Simulation summary

Q: What does AFQMC give for CaMg3As2N6 (P1)?
A: The cohesive energy is 4.167 eV atom⁻¹.

Q: What does DFT (r2SCAN) give for Sn2Pd2AuSb (#166)?
A: The theoretical density is 9.754 g cm⁻³, the mean distance to the closest neighbouring atom is 2.746 angstrom, the unit cell dimension a is 4.577 angstrom, the length of lattice vector c is 21.64 angstrom and the mean distance d_avg of the 8 nearest atoms from the Pd site is 2.788 angstrom.